First-principles data

* Mn2IrSi in F-43m, (110) surface, 4.1 Å film: DFT (PBEsol) net spin moment 1.94 Bohr magnetons per atom
* CrBaS2 (100) surface in P4/nmm, tetragonal, 11.4 Å film: TASK net spin moment 1.00 Bohr magnetons per atom
* Ni4Co in I4/m, tetragonal: DFT (LDA) net spin moment 0.80 Bohr magnetons per atom
* β-YF3-type gadolinium fluoride (100) surface, 9.8 Å film: PBEsol+SOC net spin moment 1.74 Bohr magnetons per atom
* Al4CrHf (001) surface in Pmma, orthorhombic, 19.7 Å film: DFT (PBEsol) net spin moment 0.22 Bohr magnetons per atom
* CuMg4O5 in I4/mmm, tetragonal: DFT (r2SCAN) net spin moment 0.10 Bohr magnetons per atom
* GaRuMnTa (110) surface in F-43m, cubic, 4.3 Å film: DFT (LDA) net spin moment 0.53 Bohr magnetons per atom
* AgNiO2 (silver nickelate), (001) slab, about 7 Å thick (on the ordered crystal's own axes): hybrid DFT (HSE06) net spin moment 0.25 Bohr magnetons per atom
* Mn2FePtNi2 in P4mm: DFT (PBEsol) net spin moment 1.95 Bohr magnetons per atom
* Cr2MnTeO8 (100) surface in Cmmm, orthorhombic, 9.5 Å film: DFT (r2SCAN) (remark: not the ground state) net spin moment 0.64 Bohr magnetons per atom
* Ni2Pt5Fe3 in P2/m, monoclinic: DFT (PBEsol) net spin moment 1.21 Bohr magnetons per atom
* MnMgTeSe in Pmm2, orthorhombic: DFT (r2SCAN) net spin moment 1.25 Bohr magnetons per atom
* ZnCo4 (110) surface in I4/m, tetragonal, 7.8 Å film: hybrid DFT (HSE06) (remark: doubtful: the run may have ended in a false, metastable or unconverged electronic or spin state) net spin moment 1.54 Bohr magnetons per atom
* Al4Co3 (10-11) surface in R-3m, rhombohedral, 6.8 Å film: r2SCAN+rVV10 net spin moment 0.28 Bohr magnetons per atom
* MnRbSe2 (100) surface in I-4m2, tetragonal, 3.9 Å film: DFT (PBEsol) net spin moment 1.00 Bohr magnetons per atom
* InNiRbCl6 (11-20) surface in P312, trigonal, 6.3 Å film: hybrid DFT (HSE06) net spin moment 0.22 Bohr magnetons per atom
* K2MnI6 in Fm-3m: hybrid DFT (HSE06) net spin moment 0.33 Bohr magnetons per atom
* VZrHfS6 in P312, trigonal: DFT (LDA) net spin moment 0.11 Bohr magnetons per atom
* CoRh2, (0001) slab, about 13 Å thick ({111} on the underlying cubic axes), with Ru for the outermost Rh: DFT (r2SCAN) net spin moment 0.57 Bohr magnetons per atom
* IrCoPtAl in P4mm, (110) surface, 7.8 Å film: DFT (PBEsol) net spin moment 0.54 Bohr magnetons per atom
* NiCo2Rh (11-20) surface in P3m1, trigonal, 6.4 Å film: DFT (PBEsol) net spin moment 1.24 Bohr magnetons per atom
* CoPt2Ni in P4/mmm, (110) surface, 7.5 Å film: DFT (r2SCAN) net spin moment 0.94 Bohr magnetons per atom
* Co2B (dicobalt boride) in I4/mcm, tetragonal: HISS net spin moment 1.05 Bohr magnetons per atom [lab value: saturation moment per atom 0.507 μB (printed per 3d atom)]
* MnInF3 (100) surface in Ama2, orthorhombic, 6.1 Å film: HSEsol (remark: not the ground state) net spin moment 1.00 Bohr magnetons per atom
* Mn2Fe5Co in R3m, (11-20) surface, 3.6 Å film: DFT (PBEsol) (remark: doubtful) net spin moment 1.89 Bohr magnetons per atom
* Co3Ni in Pm-3m, (111) surface, 8.0 Å film: mBEEF net spin moment 1.53 Bohr magnetons per atom
* CrHf2N3 (001) surface in Immm, orthorhombic, 13.8 Å film: HSEsol net spin moment 0.53 Bohr magnetons per atom
* Al2Mo2Ti, (100) slab, about 10 Å thick (on the ordered crystal's own axes), with Co for the outermost Al: DFT (r2SCAN) net spin moment 0.35 Bohr magnetons per atom
* Pd3Co4 (010) surface in Immm, orthorhombic, 8.8 Å film: DFT (r2SCAN) net spin moment 1.25 Bohr magnetons per atom
* SnVS4 in Pmn21, orthorhombic, 2D slab, 2 layers: HSE06+D3(BJ) net spin moment 0.17 Bohr magnetons per atom
* UIr2Ge2 in P4/nmm, (100) surface, 8.3 Å film: DFT (r2SCAN) (remark: not the ground state) net spin moment 0.41 Bohr magnetons per atom
* Hg3Eu (0001) surface in P63/mmc, hexagonal, 5.0 Å film: DFT (PBEsol) (remark: not the ground state; doubtful) net spin moment 1.84 Bohr magnetons per atom